Within PBE+D4, ordered GaAs0.25P0.75 [No. 215] (uniaxially strained by +2.4% along [110]) is found to have a CBM effective mass of 0.12 m0.
Within PBEsol, Mo6CoAg [No. 200] (-0.8% biaxial strain parallel to (001)) is found to have a D(E) averaged from about 0.2 eV below to about 0.2 eV above EF of 1.139 states/eV per atom, a spin polarization near EF of -20.02 %, a highest spin magnetic moment among all atomic sites of 0.723 μB, a ΔE vs. the undeformed cell of 3.057 meV/atom and an average of the two in-plane principal stresses (tension taken as positive) of -4.171 GPa.
Within PBE, ordered Ge0.25Si0.75O2 [No. 156] is found to have a formation energy per atom of -2.46 eV per atom.
Within GFN1-xTB (tight binding), TiO2-B (uniaxial [010] strain of +3.6%, laterally clamped) (remark: doubtful) is found to have a CBM effective mass of 2.80 m0. In the lab, unstrained TiO2 (anatase, I41/amd) shows an electron mass of 1 m_e (smallest effective mass, slightly oxygen-deficient).